{"compound": "the reaction Hf(NH3)Cp2* → HfCp2* + NH3* on Hf/N-terminated HfN(100)", "method": "harmonic transition-state theory on rev-vdW-DF2", "remark": "this method missed its lab check on barriers; the saddle has no imaginary mode on a rigid slab", "base-10 logarithm of the forward reaction rate constant in s⁻¹ at 200 °C": 10.6, "base-10 logarithm of the forward reaction rate constant in s⁻¹ at 300 °C": 11.0, "base-10 logarithm of the forward reaction rate constant in s⁻¹ at 400 °C": 11.3, "lg(k_rev/s⁻¹) at 300 °C, site-normalised, unit coverages": 6.6}
{"compound": "wurtzite GaN", "space_group": "P63mc", "system": "Fe on Ga's site next to interstitial F, charge -1, spin 5/2, about Cs symmetry, nucleus: Fe with 1 F at 1.95 Å and 4 N at 1.98 to 2.06 Å, part of the defect and with the most spin", "method": "PBEsol on HSE06 geometries", "remark": "transition-metal guests' couplings missed their lab check; the orbital term is left out, and may be large", "A_iso(⁵⁷Fe) [MHz]": -12.6, "iron-57 axial hyperfine constant (A∥ − A_iso)/2 [MHz]": 0.16}
{"compound": "SiH2CH3 adsorbed on Si-terminated PtSi(011) (axes b < a < c) precovered with 3.8 CH3 per nm²", "system": "1.58 nm² cell", "method": "rev-vdW-DF2", "q_Bader(ads) [e]": 0.12, "work-function difference between the surface with and without the adsorbate [eV]": -0.03, "ω_max of the adsorbate (harmonic) [cm⁻¹]": 3021}
{"compound": "molybdenum disilicide", "space_group": "I4/mmm, tetragonal", "system": "cleavage along a (001) plane decorated with O interstitials, C11b structure, 2.44 O per nm² or 1 per 4 primitive cells of the plane, neutral cell, cut between atomic planes 1.33 Å apart, with Si outermost on both sides", "method": "r²SCAN", "remark": "not checked against measurements", "relaxed ΔW_sep per O atom (bulk-to-surface E_seg, negative if embrittling) [eV]": -4.09, "relative change in relaxed W_sep vs. the pure crystal [%]": -32.4, "relaxed work of separation W_sep (both surfaces combined) [J/m^2]": 3.33}
{"compound": "ruthenium solute at the Σ7 CSL symmetric tilt boundary (321)[-111] in fcc copper", "system": "substituting for Cu 3.4 Å from the boundary plane, one solute atom per 0.96 nm²", "method": "r²SCAN", "remark": "this method missed its lab check", "impurity segregation energy with respect to the substitutional position in bulk Cu (negative = attractive) [eV]": -0.05}
{"compound": "tetragonal perovskite barium titanate", "system": "O-site C (C_O), on the 2c site with 2 Ti neighbours at a mean 1.99 Å, with the pure elements as reservoirs", "method": "rev-vdW-DF2 with HSE06 band edges", "remark": "the perfect host is probably unstable at 0 K; an unsure finite-size correction; not checked against measurements", "formation energy with the Fermi level at midgap [eV]": 3.74, "defect charge state q (EF at midgap) [e]": 6}
{"compound": "wurtzite AlN", "space_group": "P63mc", "system": "Be on Al's site next to interstitial H, net spin 1 μB at charge -1 and 0 μB at charge -2", "method": "HISS", "remark": "one charge is never the lowest (negative U); the pair isn't bound at some charges; such values missed their lab check", "photon energy of vertical emission on electron capture at charge -1, if radiative [eV]": 1.49, "vertical optical transition energy for electron ionization at q = -2 [eV]": 4.70, "vertical optical emission energy, defect to valence band, charge -2 before capture [eV]": 1.92, "vertical optical ionization energy, hole to the valence band, initial charge state -1 [eV]": 5.13}
{"compound": "SiO2(101) (α-cristobalite) terminated by 2.4 OH and 2.4 trimethylsilyloxy groups per nm²", "system": "band of the symmetric C-H stretch of CH3 bonded to Si (3 modes per cell) at the reacting site before the step O-H* + HfCl4 → O-HfCl3* + HCl, 1.6 nm² cell", "method": "rev-vdW-DF2", "remark": "not checked against measurements; one of several forms of this termination", "surface-normal component of the infrared intensity per cell [km/mol]": 4.8}
{"compound": "gaseous TaMe4", "system": "name: tetramethyltantalum", "method": "G0W0@ωB97X-D3(BJ)//ωB97X-D3(BJ)", "remark": "not checked against measurements; a structure keeps a stray imaginary mode", "negative of the energy of occupied level 7 relative to vacuum, counted from the highest, degenerate levels grouped [eV]": 14.0, "negative of the energy of occupied level 8 relative to vacuum, counted from the highest, degenerate levels grouped [eV]": 21.5}
{"compound": "zirconium nitride", "space_group": "Fm-3m, cubic", "system": "under a constant hydrostatic tension of 2 GPa, in tension along [111], other stresses relaxed, stress and strain counted from the hydrostatic state", "method": "r²SCAN", "remark": "past the first instability in r2SCAN", "minimum eigenvalue of the acoustic tensor at 20% tensile strain [GPa]": 8.1, "minimum eigenvalue of the acoustic tensor at 22.5% tensile strain [GPa]": -16.6, "minimum eigenvalue of the acoustic tensor at 25% tensile strain [GPa]": -40.3, "minimum eigenvalue of the acoustic tensor at 37.5% tensile strain [GPa]": -126.7}
{"compound": "H2O on the Si-terminated (110) surface of Mo3Si precovered with 17.7 O/nm²", "system": "1.35 nm² cell", "method": "rev-vdW-DF2", "remark": "this method missed its lab check on clean surfaces; the surface itself rearranges; the layer rearranges into a lower form than its reference; the layer has a lower arrangement that the search missed; may include a further rebuilding of the surface", "chemisorption or physisorption energy (negative if bound) [eV]": -1.80}
{"compound": "Nb_Mg-doped MgZnO2 (Pmc21) at 6.25% site fraction, 1.3×10²¹ Nb/cm³", "system": "ordered alloy, periodic array of neutral dopants, at the undoped r2SCAN lattice, no spin-orbit coupling", "method": "r²SCAN", "remark": "not checked against measurements; one dopant per cell can't show mixed charge states", "number of free electrons donated by each dopant atom": 1}
{"compound": "amorphous In-Ga oxide (In:Ga = 2:1)", "system": "O atom (bonded to 2 In and 1 Ga at 1.86 to 2.13 Å), defect-free, quenched sample 4", "method": "HSE06 on r²SCAN geometries", "remark": "such values missed their lab check; a learned potential made the glass", "oxygen-17 quadrupolar coupling C_Q [MHz]": 5.54}
{"compound": "alpha-alumina", "space_group": "R-3c, rhombohedral", "system": "Al-site Be (Be_Al), charge 0, spin 1/2, about C1 symmetry, nucleus: O with 3 Al at 1.87 to 2.00 Å, with the most spin", "method": "r²SCAN on HSE06 geometries", "remark": "in a test radical the isotropic part was over 25% off the all-electron value", "isotropic ¹⁷O hyperfine constant A_iso [MHz]": -88.5, "uniaxial hyperfine constant b of the oxygen-17 nucleus (A∥ = a + 2b) [MHz]": -106}
{"compound": "single hydrogen atom at an oxygen vacancy site in amorphous In-W-Zn oxide, cation ratio In:W:Zn = 3:1:2", "system": "Fermi level at the conduction band minimum, against ½O2 and ½H2", "method": "HSE06 (relaxed in HSE06)", "remark": "a learned potential made the glass; not checked against measurements; single trapped electrons weren't searched, and may be lower in hybrids", "standard deviation of the defect formation energy across sites (q = +1) [eV]": 0.25}
{"compound": "gas-phase dissociation TaF4(NHMe) → TaF4 + NHMe", "method": "CCSD(T)//ωB97X-D3(BJ)", "remark": "not checked against measurements", "0 K bond dissociation energy [eV]": 4.07}
{"compound": "SrTiO3(001) (tetragonal, TiO2-terminated), starting from the bare surface, with 2.5 O per square nanometre exchanged for 2 Br apiece", "system": "1.21 nm² cell", "method": "r²SCAN+rVV10", "remark": "a rebuilt layer, which a real surface needn't reach; from a provisional projection", "initial mean ICOHP of intact Sr–O backbonds, surface Sr later bonded to 1 added Br [eV]": -0.59, "ICOHP_avg,after of retained Sr–O back bonds for surface Sr coordinated by 1 added Br [eV]": -0.47}
{"compound": "Ru2Al3", "space_group": "I4/mmm, tetragonal", "system": "vacancy-mediated Os diffusion, on Al's site, paired with a vacancy of Al", "method": "optB86b-vdW on r²SCAN geometries", "remark": "the same calculation in r2SCAN missed its lab check; an upper bound", "activation energy of diffusion at a fixed vacancy concentration [eV]": 0.35}
{"compound": "Si(111), with one Cl on each top Si atom", "system": "etch step (*Si)2SiCl2 + Cl(g) → (*Si)SiCl3 + *Si• (Cl• breaking the Si-Si back bond; once the site has reacted with 1 Cl2), 1.15 nm² cell", "method": "RPBE//r²SCAN+rVV10", "remark": "r2SCAN+rVV10 missed its lab check on barriers; an adsorbed atom starts beneath the surface; includes the strain of a crowded layer; semilocal DFT tends to lower or remove radicals' barriers", "intrinsic activation energy (relative to the adsorbed reactant) [eV]": 0.55}
{"compound": "diamond (carbon)", "system": "vanadium on a lattice site, charge 0, spin 1/2, about D2d symmetry, nucleus: V with 12 C at 1.81 to 2.58 Å, part of the defect and with the most spin", "method": "HSE06", "remark": "transition-metal guests' couplings missed their lab check; the orbital term is left out, and may be large", "axial anisotropy (A∥ − A_iso)/2 of the ⁵¹V hyperfine tensor [MHz]": -88.2}
{"compound": "gas-phase protolysis Pt(CH3)3Cp + N2H4 → Pt(NH2NH)(CH3)3 + CpH", "method": "ωB97M-V//ωB97X-D3(BJ)", "Eckart tunneling correction factor for the highest transition state at 100 °C": 1, "Eckart tunneling correction factor for the highest transition state at 200 °C": 1, "Eckart tunneling correction factor for the highest transition state at 300 °C": 1, "Eckart tunneling correction factor for the highest transition state at 400 °C": 1}
{"compound": "CoCp(CO)2 adsorbed on W(110), with half a layer of O in threefold hollows (2×1)", "system": "coverage 0.88 per nm², intact", "method": "vdW-DF2", "remark": "at best metastable, as a reacted form is lower in r2SCAN+rVV10", "closest bonding distance of adsorbate C to surface W [Å]": 2.26}
{"compound": "(Zn, Hf)-codoped w-AlN with Zn on 16.7% and Hf on 16.7% of cation sites", "system": "(0001) film at -2% biaxial strain, one quasi-random Al32Zn8Hf8N48 cell, uniform polarization reversal through the layered hexagonal structure", "method": "PBEsol", "remark": "not checked against measurements", "barrier height for polarization switching [meV per formula unit]": 420.7, "total energy change on polarization reversal with the dopant configuration frozen [meV per formula unit]": -7.8, "half of the polarisation reversal 2P_s along the c-axis [μC/cm2]": 131.3}
{"compound": "IrH(PF3)4* → IrH(PF3)3* + PF3* on NH-precovered Ir(111) (5.6 NH/nm²)", "system": "1.61 nm² cell", "method": "harmonic transition-state theory on RPBE//rev-vdW-DF2", "remark": "the layer has a lower arrangement that the search missed; the barrier may be too high, as the path starts above the reactants' lowest state; the layer rearranges into a higher form than its reference, and a lower one may exist; the search may have missed a lower arrangement of the layer; a lower path, on which other bonds change too, may exist; only an estimate, as no saddle converged; may be too fast, as any rise to the separated fragments isn't counted", "log10 of the reactive uptake coefficient at 300 °C, excluding site blocking by the layer": -27.0}
{"compound": "hydroxylated m-HfO2(-111) (terminal OH 2.3 nm⁻², bridging OH 2.3 nm⁻²)", "system": "one impact of a neutral 25 eV Ar atom, incident along the normal, on a line that passes 0.89 Å from O 1.8 Å below the top and 1.97 Å from O 1.3 Å below the top, slab at 0 K, depths below the host's highest atom, negative above it", "method": "r²SCAN molecular dynamics", "remark": "one trajectory, not a mean", "instantaneous separation r between the projectile and its nearest neighbour at 1.2 fs [Å]": 3.69, "instantaneous separation r between the projectile and its nearest neighbour at 7.1 fs [Å]": 3.33, "instantaneous separation r between the projectile and its nearest neighbour at 13 fs [Å]": 2.83, "instantaneous separation r between the projectile and its nearest neighbour at 18.9 fs [Å]": 2.24, "instantaneous separation r between the projectile and its nearest neighbour at 26.3 fs [Å]": 1.76, "instantaneous separation r between the projectile and its nearest neighbour at 33.4 fs [Å]": 1.84}
{"compound": "phosphorus", "space_group": "Cmce, orthorhombic", "system": "black-phosphorus-type structure, axes a < c < b, in shear on (010) along [101], other stresses relaxed", "method": "rev-vdW-DF2", "true stress in shear at 1.4% strain [GPa]": 0.10, "true stress in shear at 3.5% strain [GPa]": 0.25, "true stress in shear at 7% strain [GPa]": 0.50, "true stress in shear at 10.5% strain [GPa]": 0.70, "true stress in shear at 12.2% strain [GPa]": 0.75, "true stress in shear at 13.2% strain [GPa]": 0.76}
{"compound": "(Sr, Hf)-codoped w-AlN with Sr on 12.5% and Hf on 12.5% of cation sites", "system": "stress-free, one quasi-random Al36Sr6Hf6N48 cell", "method": "r²SCAN+rVV10", "average Born effective charge of N perpendicular to the c axis [e]": -2.69, "mean Born effective charge of nitrogen parallel to the c axis [e]": -2.81}
{"compound": "4H-silicon carbide", "system": "Si-site Nb (Nb_Si), 4H polytype, charge -1, spin 1, on the quasi-cubic site of Si, about C3v symmetry, nucleus: C with 3 Si at 1.85 Å and 1 Nb at 2.23 Å, 2.23 Å from the atom with the most spin", "method": "r²SCAN on HSE06 geometries", "net spin within the atom's Voronoi cell [electrons]": 0.045}
{"compound": "clean θ-TaN(0001) (Ta-terminated)", "system": "ordered monolayer of the amine C4H11N (R-NH2 → RNH2*, R = butyl), 3.84 molecules per nm², 2 per cell", "method": "r²SCAN+rVV10 on rev-vdW-DF2 geometries", "remark": "not checked against measurements", "work function of the unfunctionalized surface [eV]": 5.24}
{"compound": "iridium monosilicide", "space_group": "Pnma, orthorhombic", "system": "Co_i diffusion, axes b < a < c", "method": "optB86b-vdW on r²SCAN geometries", "remark": "not checked against measurements", "energy barrier for migration parallel to [010] [eV]": 2.37, "activation energy for migration within the (100) plane [eV]": 2.81, "barrier to long-range 3D migration [eV]": 2.81, "highest saddle-point energy along the Co diffusion path relative to bulk Co [eV]": 3.09}
{"compound": "polar orthorhombic zirconia", "system": "Zr-site Rh (Rh_Zr)", "method": "HSE06", "nearest-neighbor Rh-O distance (charge state -5) [Å]": 2.03, "Rh off-site displacement, q = -5 [Å]": 1.30}
{"compound": "amorphous Ga-Zn oxide (Ga:Zn = 1:5)", "system": "O atom (bonded to 1 Ga and 2 Zn; 3.69 Å from the defect) at an O vacancy holding one H (charge +1; as H on metal; the missing O was bonded to 5 Zn; nearest metals Zn at 1.9 Å, Zn at 2.3 Å, Zn at 2.3 Å, Zn at 2.4 Å and Zn at 2.7 Å)", "method": "HSE06 on r²SCAN geometries", "remark": "such values missed their lab check; a learned potential made the glass", "oxygen-17 quadrupolar coupling C_Q [MHz]": 4.69}